Calculated properties

| Compound | Case | Functional | Remark | Result |
|---|---|---|---|---|
| H-covered Ge(001)-2×1 | neutral Si atom on Ge's site, 1.28 nm² cell | HSE06-D3(BJ)//r²SCAN+rVV10 | r2SCAN+rVV10 missed its lab check | segregation energy from the ninth to the top atomic layer, negative if favourable -0.12 eV; segregation energy from the ninth to the second atomic layer, negative if favourable 0.00 eV; E_seg(9→3), inter-row site, negative = favourable 0.04 eV; segregation energy from the ninth to the third atomic layer (under a dimer row), negative if favourable -0.04 eV; segregation energy from layer 9 to layer 4 (between dimer rows), negative if favorable 0.04 eV; segregation energy from layer 9 to layer 4 (beneath a dimer row), negative if favorable -0.05 eV |
| biaxially strained (−3.0%) clean Ge(001)-(2×1) | neutral As atom on Ge's site, 1.20 nm² surface cell | r²SCAN+rVV10 | this method missed its lab check | segregation energy from the ninth to the top atomic layer, negative if favourable -1.40 eV; segregation energy from the ninth to the second atomic layer, negative if favourable -0.55 eV; E_seg(9→3), inter-row site, negative = favourable -0.22 eV; segregation energy from the ninth to the third atomic layer (under a dimer row), negative if favourable -0.53 eV; segregation energy from layer 9 to layer 4 (between dimer rows), negative if favorable -0.24 eV; segregation energy from layer 9 to layer 4 (beneath a dimer row), negative if favorable -0.45 eV |
| Cl-covered Ge(001)-2×1 | neutral Sb atom on Ge's site, 1.28 nm² surface cell | HSE06-D3(BJ)//r²SCAN+rVV10 | r2SCAN+rVV10 missed its lab check; its electronic state is in doubt | segregation energy from the ninth to the top atomic layer, negative if favourable -0.26 eV; segregation energy from the ninth to the second atomic layer, negative if favourable -0.16 eV; E_seg(9→3), inter-row site, negative = favourable -0.12 eV; segregation energy from the ninth to the third atomic layer (under a dimer row), negative if favourable -0.14 eV; segregation energy from layer 9 to layer 4 (between dimer rows), negative if favorable -0.13 eV; segregation energy from layer 9 to layer 4 (beneath a dimer row), negative if favorable -0.05 eV |
| clean GaAs(001)-c(4×4)α | neutral In atom on Ga's site, 1.28 nm² cell | RPBE//r²SCAN+rVV10 | r2SCAN+rVV10 missed its lab check | segregation energy from the ninth to the top atomic layer, negative if favourable -0.20 eV; segregation energy from the ninth atomic layer to the third atomic layer (negative if favourable) -0.16 eV; segregation energy from the ninth atomic layer to the fifth atomic layer (negative if favourable) -0.01 eV; segregation energy from the ninth atomic layer to the seventh atomic layer (negative if favourable) -0.02 eV |
| H-covered Si(001)-2×1 | neutral S atom on Si's site, 2.36 nm² surface cell | rev-vdW-DF2//r²SCAN+rVV10 | r2SCAN+rVV10 missed its lab check; includes a rearrangement of the surface | segregation energy from the ninth to the top atomic layer, negative if favourable -0.47 eV; segregation energy from the ninth to the third atomic layer (under a dimer row), negative if favourable -0.34 eV |
| clean Ge(001) 2×1 | neutral Ga atom on Ge's site, 1.28 nm² surface cell | RPBE//r²SCAN+rVV10 | r2SCAN+rVV10 missed its lab check; may include the trapping of the dopant's carrier | segregation energy from the ninth to the top atomic layer, negative if favourable -0.35 eV; segregation energy from the ninth to the second atomic layer, negative if favourable 0.45 eV; E_seg(9→3), inter-row site, negative = favourable -0.11 eV; segregation energy from the ninth to the third atomic layer (under a dimer row), negative if favourable -0.02 eV; segregation energy from layer 9 to layer 4 (between dimer rows), negative if favorable -0.06 eV; segregation energy from layer 9 to layer 4 (beneath a dimer row), negative if favorable 0.02 eV |
| Cl-covered Ge(001)-2×1 | neutral P atom on Ge's site, 1.28 nm² cell | HSE06-D3(BJ)//r²SCAN+rVV10 | r2SCAN+rVV10 missed its lab check; its electronic state is in doubt | segregation energy from the ninth to the top atomic layer, negative if favourable 0.21 eV; segregation energy from the ninth to the second atomic layer, negative if favourable -0.24 eV; E_seg(9→3), inter-row site, negative = favourable 0.11 eV; segregation energy from the ninth to the third atomic layer (under a dimer row), negative if favourable -0.25 eV; segregation energy from layer 9 to layer 4 (between dimer rows), negative if favorable 0.05 eV; segregation energy from layer 9 to layer 4 (beneath a dimer row), negative if favorable -0.18 eV |
| Cl-covered Si(001)-2×1 | neutral Sb atom on Si's site, 2.36 nm² cell | r²SCAN+rVV10 | this method missed its lab check | segregation energy from the ninth to the top atomic layer, negative if favourable 0.28 eV; segregation energy from the ninth to the second atomic layer, negative if favourable -0.08 eV; E_seg(9→3), inter-row site, negative = favourable -0.04 eV; segregation energy from the ninth to the third atomic layer (under a dimer row), negative if favourable 0.07 eV; segregation energy from layer 9 to layer 4 (between dimer rows), negative if favorable -0.09 eV; segregation energy from layer 9 to layer 4 (beneath a dimer row), negative if favorable 0.11 eV |